Computed values

Crystal  Space group  Case  Theory  Remark  Result
barium zirconium oxide (BaZrO3)  Cmcm  lattice fixed to that of SrZrO3  GGA-PBEsol  -  mean nearest-neighbour (NN) spacing 2.189 angstrom; average distance from the Ba site to its first coordination shell 2.823 angstrom
bcc Ta  -  +3% (110) biaxial strain  optB88-vdW  doubtful  strain energy per atom 24.44 meV per atom